We ran HSE06 hybrid DFT on Fe on Al's site in α-Al2O3 (space group R-3c) (charge +1, spin 1, about C1 symmetry) and found that its net spin on all the Al atoms is 0.02 electrons, its net spin on all the Fe atoms is 2.01 electrons and its net spin on all the O atoms is -0.03 electrons.